First-principles data

1. SnO2 (tetragonal, P42/mnm) with 4.17% Ge occupancy of the Sn site (1.1×10²¹ cm⁻³), regularly spaced neutral dopants, constrained to the pristine r2SCAN cell, no SO coupling: HSE06 on r²SCAN geometries (remark: not checked against measurements) shift of the valence band edge on doping (aligned at the host's cores) 0.057 eV, spectral weight kept by the valence band edge 97 %, share of the valence band edge on Ge 0.0 %, shift of the conduction band edge on doping (aligned at the host's cores) -0.076 eV, spectral weight kept by the conduction band edge 99 %, share of the conduction band edge on Ge 2.8 %
2. Fe_Se point defect in suspended monolayer 2H-WSe2: rev-vdW-DF2 (remark: not checked against measurements) formation energy when neutral (from bcc Fe and solid Se) 4.10 eV
3. neutral P atom interacting with a neutral Pb atom in vacuum, lowest electronic state found, relative to the separated-atom limit: scalar-relativistic MP2 (remark: not checked against measurements; lacks spin-orbit coupling, which matters here) interaction energy (1 Å apart) 146.7 eV, interaction energy (1.1 Å apart) 94.80 eV, interaction energy (1.2 Å apart) 62.10 eV, interaction energy (1.3 Å apart) 40.70 eV, interaction energy (1.4 Å apart) 26.29 eV, interaction energy (1.5 Å apart) 16.44 eV
4. fragmentation of gas-phase Ru(CO)(N2)⁺ to N2⁺ and neutral Ru(CO): ωB97M-V//ωB97X-D3(BJ) (remark: not checked against measurements; unsure, as CCSD(T) disagrees) dissociation energy at 0 K 9.46 eV
5. amorphous In-Ga-Zn oxide (In:Ga:Zn = 2:1:1), In atom (bonded to 5 O at 2.05 to 2.21 Å), defect-free, quenched sample 3: LAK on r²SCAN geometries (remark: such values missed their lab check, which had only other elements; a learned potential made the glass) quadrupole coupling C_Q of ¹¹⁵In 290 MHz
6. slab model of the monoclinic Hf0.5Zr0.5O2 (-101) surface (P21/c, free-standing, 8 cation layers), clean slab, biaxial strain ε = +3%, Hf planes alternating with Zr planes: one-shot HSE06 on r²SCAN+rVV10 orbitals and geometries (remark: not checked against measurements; the k-mesh can miss a band edge) ionisation energy (mean of both faces) 7.29 eV, electron affinity (mean of both faces) 1.54 eV, theoretical band gap (counting any surface states) 5.74 eV
7. a parallel bilayer of MoSe2 sliding from AbA BcB to AbA CaC stacking, at -1% biaxial strain, sites lettered from the bottom, anions in capitals: DFT (LDA) (remark: the same calculation in r2SCAN+rVV10 missed its lab check) width of a shear domain wall (Frenkel-Kontorova model) 3.65 nm
8. neutral H atom interacting with a neutral Ne atom in vacuum, lowest state found, positive when the dipole vector (− to +) points toward Ne: scalar-relativistic r²SCAN dipole moment (1.2 Å apart) 1.47 D, dipole moment (1.3 Å apart) 1.19 D, dipole moment (1.4 Å apart) 0.95 D, dipole moment (1.5 Å apart) 0.76 D, dipole moment (1.6 Å apart) 0.60 D, dipole moment (1.8 Å apart) 0.37 D
9. bare RuAl(110), C atom (in C10H9Ru; bonded to H and 2 C, and to Ru of the surface) of reacted RuCp2 (split into C10H9Ru (on Al and Ru) and H (on Ru)), coverage 1.00 per nm²: r²SCAN+rVV10 (remark: other products may be lower) bond length C-H 1.09 Å, bond length C-C 1.47 Å, bond length C-Ru (to the surface) 2.13 Å, height above the adsorbate-free surface's top heavy atom 2.2 Å
10. splitting of surface-bound CNH into surface-bound CN and one hydrogen adatom on the nickel/silicon-terminated (010) face of NiSi (b the shortest axis, c the longest): harmonic transition-state theory on optB88-vdW//rev-vdW-DF2 (remark: the same calculation in rev-vdW-DF2 missed its lab check on barriers) log10 of the forward rate constant in s⁻¹ (200 °C) 5.3, log10 of the forward rate constant in s⁻¹ (300 °C) 6.7, log10 of the forward rate constant in s⁻¹ (400 °C) 7.7, log10 of the backward rate constant in s⁻¹ (300 °C, per site at unit coverages) 3.8
11. amorphous InGaZnO4 (cooled at 270 K/ps), Ga atom (bonded to 5 O at 1.88 to 2.02 Å), defect-free, quenched sample 4: DFT-r2SCAN (remark: such values missed their lab check; a learned potential made the glass) quadrupole coupling C_Q of ⁷¹Ga -16.8 MHz, field-gradient asymmetry η 0.40
12. O interstitial inside the layer of free-standing monolayer 2H-MoS2: r²SCAN+rVV10 (remark: the same atoms are lower as another defect; such values missed their lab check) transition level above valence band (+1/0) -0.28 eV, transition level below conduction band (+1/0) 2.04 eV, transition level relative to the vacuum level (+1/0) -6.44 eV, transition level above valence band (0/-1) 2.13 eV, transition level below conduction band (0/-1) -0.36 eV, transition level relative to the vacuum level (0/-1) -4.03 eV
13. nickel monoaluminide (NiAl) (Pm-3m), indium atom occupying an aluminum lattice site (In_Al): RPBE + defect scattering theory (remark: not checked against measurements) residual resistivity in the dilute limit 0.379 μΩ cm per at.%
14. gas-phase protolysis Ru(EtCp)(dmpd) + CH3OH → Ru(CH3O)(dmpd) + EtCpH, EtCpH: 1-ethylcyclopentadiene, dmpd: 2,4-dimethylpentadienyl: ωB97M-V//ωB97X-D3(BJ) (remark: this method missed its lab check on transition metals' reaction enthalpies) reaction enthalpy at 298 K 218.4 kJ/mol, Gibbs energy of reaction at 100 °C and 1 bar 203.9 kJ/mol, Gibbs energy of reaction at 200 °C and 1 bar 200.5 kJ/mol, Gibbs energy of reaction at 300 °C and 1 bar 197.3 kJ/mol, Gibbs energy of reaction at 400 °C and 1 bar 194.2 kJ/mol
15. Re(0001) with a terrace Cl coverage of 5.7 nm⁻², etch step *ReCl2 + *Cl → ReCl3(g) (the Re is an adatom, and takes Cl from the terrace), in-plane supercell area: 1.05 nm2: r²SCAN+rVV10 (remark: not checked against measurements; the open-shell product is less sure) overall barrier (largest rise from any state to a later one, desorption included) 5.61 eV
16. INT2 for Si–Ge cleavage by HF in the SiGe cluster model SiH2(GeH3)-GeH3 in aqueous solution, 3 further explicit waters, etchant at 1 mol/L, associative path; at this point: with the bond broken and a new group on the center: ωB97M-V/SMD//B3LYP-D4 Si-Ge Wiberg bond order (bond to the leaving group) 0.04, intrinsic atomic orbital charge on the central Si 0.91 e, intrinsic atomic orbital charge on the leaving Ge -0.27 e, Si-F Wiberg bond order (new bond) 0.57
17. bcc W(110) / 7 atomic planes of N-terminated rock-salt TiN(111) / bcc Mo(110) junction, bottom layer first, 10, 9 and 10 surface cells matched in that order, strain at most 1.1%, close-packed rows parallel: DFT-r2SCAN (remark: an idealized interface) net Bader charge per area of the lower W 10.9 e/nm², net Bader charge per area of the TiN -20.6 e/nm², net Bader charge per area of the upper Mo 9.7 e/nm²
18. Sn-doped t-Hf0.5Zr0.5O2 (P42/nmc) with 6.25% cation substitution and 1.56% of O sites vacant, the vacancies left uncompensated, zero stress, one Hf15Zr15Sn2O63 special quasirandom structure (SQS): DFT-PBEsol (remark: not checked against measurements) shortest edge of the pseudocubic cell 5.066 Å, middle edge of the pseudocubic cell 5.066 Å, longest edge of the pseudocubic cell 5.196 Å
19. Al4Ca (I4/mmm), calcium self-interstitial (Ca_i): PBEsol + dilute-defect thermodynamics (remark: not checked against measurements) effective formation energy at low temperature (stoichiometric crystal) 3.75 eV
20. H segregated at the fcc Ir Σ5 (310)[001] symmetric tilt GB, interstitial site, solute coverage 4.28 atoms/nm²: DFT-r2SCAN shortest H-Ir distance 1.73 Å, Bader charge of the H solute -0.06 e, expansion normal to the boundary, relative to the clean one 0.10 Å
21. a Ge dangling bond (backed by three Ge) near the interface of GeO2 on Ge(001), 1.5 Å into the Ge from interface 2, total charge +1, reaction: Ge-H + H in a bond of the channel → bare Ge + H2: DFT-r2SCAN (remark: one path at one site in one model; an end point may not be fully relaxed; more than one step, with one saddle converged; the products have a lower arrangement; only H's modes are counted; not checked against measurements) zero-point correction to the forward barrier (with hydrogen) -0.115 eV, zero-point correction to the forward barrier (with deuterium) -0.081 eV, zero-point correction to the reverse barrier (with hydrogen) -0.130 eV, zero-point correction to the reverse barrier (with deuterium) -0.092 eV, zero-point correction to the reaction energy (with hydrogen) 0.015 eV, zero-point correction to the reaction energy (with deuterium) 0.011 eV
22. aqueous [SrCl(OH)(H2O)5], distorted pentagonal bipyramidal, singlet: ωB97M-V/SMD//B3LYP-D4 with no outer waters Wiberg bond order from Sr to Cl 0.13, lowest Wiberg bond order from Sr to water 0.04, highest Wiberg bond order from Sr to water 0.05, Wiberg bond order from Sr to hydroxide 0.04
23. In-Ga-Zn oxide (amorphous, 2:1:2 metal atomic ratio), In atom (bonded to 6 O at 2.08 to 2.37 Å), non-defective cell, melt-quench realization 3: HSE06 on r²SCAN geometries (remark: such values missed their lab check, which had only other elements; a learned potential made the glass; the sign means little, as η is near 1) quadrupole coupling C_Q of ¹¹⁵In 304 MHz
24. unmodified molybdenum (110), ordered monolayer of the alkyne C12H5F17 (R-C≡CH → RCC* + ½ H2, R = 1H,1H,2H,2H-perfluorodecyl), packing density 2.38 molecules/nm², 1 per supercell: r²SCAN+rVV10 on rev-vdW-DF2 geometries (remark: not checked against measurements) reaction energy per molecule (from the uncoated surface and the gas, negative if favourable) -4.55 eV, work function of the uncoated surface 4.76 eV